Compound, Space group, Case, Functional, Remark, Result
rocksalt MgO, -, Al_{Mg}–V_{O} pair, HSE06 hybrid DFT, -, binding energy of the complex (> 0 is attractive) for Fermi level at the valence band maximum -0.76 eV; binding energy of the complex (> 0 is attractive) for Fermi level in the middle of the gap -0.46 eV; binding energy of the complex (> 0 is attractive) for Fermi level at the conduction band minimum 0.03 eV; binding energy of the complex (> 0 is attractive) for neutral pair from neutral constituents 0.03 eV
V₂O₅, "Pnma, orthorhombic", "Cl_{O} center, site 4c at 0.29 0.25 0.88", r2SCAN+rVV10 with HSE06 band edges, -, photoluminescence linewidth at 300 K for recombination of a valence-band hole with the defect in charge state 0 0.39 eV
Ni3CdN, Pm-3m, "(111) surface, ending in half a plane of N over Ni3Cd", r2SCAN meta-GGA, -, surface energy γ 1.65 J/m2
Zr₂N₂Se, "P6₃/mmc, hexagonal", As_{Se} center, r2SCAN with HSE06 band edges, -, (0/+) thermodynamic transition level above the valence band edge 0.03 eV; (0/+) thermodynamic transition level below the conduction band edge 1.13 eV; (−/0) thermodynamic transition level above the valence band edge 0.43 eV; (−/0) thermodynamic transition level below the conduction band edge 0.73 eV
PdY₂, "Pnma, orthorhombic", "neutral V_{Pd} center, Pd-rich", r2SCAN meta-GGA, -, ΔEf 2.78 eV
Hg₄TeSe₂S(001) surface, "I-42m, tetragonal", "outermost layer a half-occupied layer of Hg, subsurface 2 Se and, on the other side, outermost layer a half-occupied layer of Hg, subsurface TeS", r2SCAN+rVV10, -, mean E_surf 0.25 J/m2; mean tensile surface stress τ (in-plane average) 0.3 N/m
tetradymite-type Sb₂Te₂Se, -, "F_{Se} center, in the growth that favours it most", r2SCAN+rVV10 with HSE06 band edges, further charges may be stable, "E_f(q = +1, EF = E_VBM) 0.78 eV; E_f(q = 0, EF = E_VBM) 1.13 eV; E_f(q = -1, EF = E_VBM) 1.48 eV"
BaHI₃O₉, "P2₁/c, monoclinic", "V_{O} center, site 4e at 0.23 0.63 0.49, in equilibrium with the phases into which the crystal would decompose", r2SCAN with HSE06 band edges, further charges may be stable, "E_f(q = +2, EF = E_VBM) -1.73 eV; E_f(q = +1, EF = E_VBM) -0.11 eV; E_f(q = 0, EF = E_VBM) 1.56 eV"
InPd₂Ca₅(101) surface, "I4/mcm, tetragonal", "outermost layer a half-occupied layer of Ca, subsurface Ca and Pd", r2SCAN meta-GGA, -, mean tensile surface stress (τ11 + τ22)/2 0.4 N/m
Mn₅GeB₂(101) surface, "I4/mcm, tetragonal", "outermost layer Mn, subsurface B, Mn and Ge", r2SCAN meta-GGA, -, WF 3.95 eV
InCd₂AgS₄, "I-42m, tetragonal", V_{Cd} center, r2SCAN+rVV10 with HSE06 band edges, further charges may be stable, "0–0 transition energy for electron capture starting from charge state -1 0.83 eV; relaxation energy for electron capture in charge state -1 0.27 eV; mean phonon energy ħω for electron capture at q = -1 26 meV; lower-bound Huang-Rhys factor for capture of an electron by the defect with charge -1 10.6; classical ΔEb for nonradiative electron capture at charge -1 0.29 eV; Eem (radiative e⁻ capture, initial charge -1) 0.56 eV"
Zn₂Ir₂B(021) surface, "Cmcm, orthorhombic", "outermost layer Zn, subsurface Zn and IrZn", r2SCAN meta-GGA, -, WF 4.63 eV